Computed values

With transition-state theory on HSE06-D3(BJ)//r²SCAN+rVV10, we obtain for the etch step (*O)2SiF2 + CF3(g) → (*O)SiF2• + *OCF3 (CF3• breaking the Si-O back bond, from the O side; once the site has reacted with 1 HF) on amorphous SiO₂ with 4.1×10¹⁴ F atoms/cm² (starting geometry around one Si atom: Si-F bonds of 1.56 and 1.57 Å, Si-O bonds of 1.60 and 1.60 Å, in a cell of 1.45 nm²) (remark: this method missed its lab check on barriers; a structure isn't fully relaxed; one patch of a glass that a learned potential made; one site of one small amorphous model; semilocal DFT tends to lower or remove radicals' barriers; the surface is metastable, as it has a lower form) a log10 of the reaction rate per free site (s⁻¹) from the gas at 1 Torr and 25 °C of -59.0, a log10 of the reaction rate per free site (s⁻¹) from the gas at 1 Torr and 250 °C of -33.0 and a log10 of the reaction rate per free site (s⁻¹) from the gas at 1 Torr and 600 °C of -18.9.
Calculations on the reaction GeH3SiH3(g) + H* → SiH3* + GeH4(g) (exchange with a surface group; the two bonds swap partners) at a surface Ge atom on H-covered Ge(110) (1.36 nm² cell) with transition-state theory on rev-vdW-DF2//r²SCAN+rVV10 (remark: not checked against measurements) yield a log10 of the reaction rate per free site in s⁻¹ from the gas at 1 Torr and 300 °C of -13.6, a log10 of the reaction rate per free site in s⁻¹ from the gas at 1 Torr and 400 °C of -11.2, a log10 of the reaction rate per free site in s⁻¹ from the gas at 1 Torr and 500 °C of -9.4, a log₁₀ of the first-order rate constant for reaction from the adsorbed state, in s⁻¹, at 300 °C of -4.6, a log₁₀ of the first-order rate constant for reaction from the adsorbed state, in s⁻¹, at 400 °C of -2.1 and a log₁₀ of the first-order rate constant for reaction from the adsorbed state, in s⁻¹, at 500 °C of -0.2.